Calculated properties

compound	space group	case	functional	density of states N(E) averaged over approximately EF ± 0.4 eV [states/eV per atom]
TiNb3C2P2	P3m1	Se substitutional on P (next to 3 Nb and 3 Ti), 1 in 8	BEEF-vdW	0.322